Computed values

Crystal & Space group & Case & Method & Remark & Result \\
\hline
CaPdMnGe2 & I-4m2 & - & MS0 & - & net spin moment 0.7 μB/atom \\
Fe9CoPt2 & P4/mmm & Ru substituting for Fe (site 1 of 4), 1 in 18 & r2SCAN & doubtful: it relaxed to a cell whose proportions differ from the given one's by over 8% & substitution energy 0.8 eV \\